Calculated properties

formula	symmetry	functional	remark	energy of mixing from La2Hf2O7 and La2Ti2O7 in the Fd-3m structure [meV/atom]
HfLa₂O₇Ti	Imma, #74	DFT-r2SCAN	doubtful: it includes the strain energy of another functional's geometry	2.887